Computed values

Compound & Symmetry & Case & Theory & Remark & Result \\
\hline
gas-phase reaction Co(iPr-fmd)2 → Co(iPr-fmd) + iPr-fmd & - & iPr-fmd: N,N'-diisopropylformamidinato & ωB97M-V//PBE0-D3(BJ) & not checked against measurements & BDE_298 403.1 kJ mol⁻¹; Gibbs free energy of reaction at 298 K and 1 bar 342 kJ mol⁻¹; Gibbs free energy of reaction at 500 K and 1 bar 297 kJ mol⁻¹; Gibbs free energy of reaction at 700 K and 1 bar 253 kJ mol⁻¹ \\
AlN (10$\bar{1}$0) face with all top aluminum sites singly occupied by NH$_2$ and all top nitrogen sites singly occupied by hydrogen & - & Al atom (in C2H5Al; bonded to C, and to 3 N of the surface) of the adsorbed product of the step N-H* + N-AlEt2* → (N)2AlEt* + C2H6 (earlier: AlEt3 monomer binds at N-H and loses Et as C2H6), adsorbate coverage of 1.08 per nm² & HSE06 ΔSCF on r²SCAN+rVV10 geometries & not checked against measurements; the product may have lower forms & Al 2p3/2 BE shift vs. Al bonded to 3 C in AlEt3(g) -1.47 eV \\
low quartz (SiO$_2$) & - & interstitial Pt atom, charge -1, spin 1/2, about C1 symmetry, nucleus: O with 2 Si at 1.61 Å, 2.81 Å from the atom with the most spin & r²SCAN on HSE06 geometries & this charge is never the stable one & ¹⁷O quadrupole coupling constant -5.57 MHz; Voronoi atomic spin population ρ 0.013 electrons \\
gas-phase reaction ZnH(OiPr) → ZnH + OiPr & - & - & a collision-limit estimate on ωB97M(2)//PBE0-D3(BJ) & not checked against measurements & upper limit of log10 k∞ (k∞ in s⁻¹) at 200 °C -24.0; upper limit of log10 k∞ (k∞ in s⁻¹) at 300 °C -16.7; upper limit of log10 k∞ (k∞ in s⁻¹) at 400 °C -11.5 \\
gaseous Zn(OH)(Me-amd)⁺ & - & doublet, cation of: (N,N'-dimethylacetamidinato)(hydroxo)zinc & ωB97X-D3(BJ) & - & Zn Hirshfeld charge 0.64 e; hydroxo ligand Hirshfeld charge q(OH) -0.27 e; Hirshfeld charge on the N,N'-dimethylacetamidinato ligand 0.64 e; Zn Hirshfeld spin population 0.01; Hirshfeld spin population of the OH ligand 0.00; Hirshfeld spin population on the N,N'-dimethylacetamidinato ligand 0.99 \\
tetragonal Pd$_5$ZnSe (palladium zinc selenide) & P4/mmm & r2SCAN-relaxed structure & r²SCAN + Boltzmann transport with a constant mean free path & not checked against measurements & transverse orbital magnetoresistance ratio averaged over three axes for field times mean free path of 100 T nm 2.1 %; transverse orbital magnetoresistance ratio averaged over three axes for field times mean free path of 1000 T nm 56 %; longitudinal orbital MR (three-axis average, field × mean free path = 100 T nm) 0.84 %; longitudinal orbital MR (three-axis average, field × mean free path = 1000 T nm) 16 % \\
the gas-phase dissociation SnCl → Sn + Cl & - & - & ωB97M-V//ωB97X-D3(BJ) & not checked against measurements; an atom's spin-orbit lowering may be too small & 0 K bond dissociation energy 3.88 eV \\
amorphous Si$_3$N$_4$ with 4.3×10¹⁴ cm⁻² NH$_2$ and 4.3×10¹⁴ cm⁻² NH & - & reaction N-[C3H7Cl2Si]* + HfCl4 → N-HfCl3* + [C3H7Cl2Si]Cl at a full inhibitor layer of trichloro(propyl)silane (bound by Si(nPr)Cl3 + H* → SiC3H7Cl2* + HCl; 2.6 per nm²), less one molecule per cell,, 1.16 nm² supercell, gas pressure 10 Pa & transition-state theory on rev-vdW-DF2//r²SCAN+rVV10 & not checked against measurements; an unconfirmed saddle; its edge-sharing tetrahedra may be unusually reactive; one patch of a glass that a learned potential made; the slab has a lower form; with estimated vibrations & activation energy of the reaction from the adsorbed state, from the local Arrhenius slope at 250 °C 1.59 eV; common logarithm of the forward reaction rate coefficient (per second, from the adsorbed state) at 250 °C -2.2; log10(k_−1/s⁻¹) for the reverse step at 250 °C 1.1; log10 of the reaction probability per surface collision at 250 °C -16.8 \\
Mg on the Co site at the Σ11 (113)[1$\bar{1}$0] symmetric tilt grain boundary of fluorite-structured CoSi$_2$ & - & GB solute coverage = 1.07 atoms nm⁻² & r²SCAN & - & shortest Mg-Si contact 2.50 Å; shortest Mg-Co contact 2.60 Å; GB expansion along the plane normal, referenced to the clean GB 0.02 Å \\
glassy Ga$_2$O$_3$ & - & interstitial H (charge 0; as a hydroxyl; nearest metals Ga at 2.4 Å, Ga at 2.6 Å, Ga at 2.6 Å, Ga at 3.2 Å and Ga at 3.2 Å) & HSE06 on r²SCAN geometries & not checked against measurements; a learned potential made the glass; this form is never the stable one in HSE06 & standard deviation of the full EPR spectrum due to In, Ga and H hyperfine splittings 101.0 mT; residual In, Ga and H hyperfine-induced ESR width without the dominant nucleus (SD of the full spectrum about its centre) 10.5 mT; participation ratio (PR) of the spin density as a fraction of a roughly 180-atom cell 0.024 \\
reaction MoCp(CO)2(NO)* → Mo(cyclo[CCHCHCHCH])(CO)2(NO)* + H* on Mo(110) precovered with 1.1 (Cp) per nm² & - & simulation cell of 1.75 nm² in the surface plane & rev-vdW-DF2 & this method missed its lab check on clean surfaces' barriers; it may split as it lands; the barrier may be too high, as the path starts above the reactants' lowest state & E$_{TS}$ − E$_{IS}$, with the adsorbed reactant as initial state 2.21 eV \\
O vacancy with added S near the amorphous SiO$_2$/amorphous InGaZnO$_4$ interface (model 2) & - & 0.4 angstroms inside the SiO$_2$ (amorphous) from interface 1 & TASK & one site in one model; includes a wider rearrangement of the stack; the same calculation in HSE06 missed its lab check & (+3/0) charge transition level above the VBM of amorphous InGaZnO$_4$ 0.17 eV; (+2/0) charge transition level above the VBM of amorphous InGaZnO$_4$ 0.00 eV \\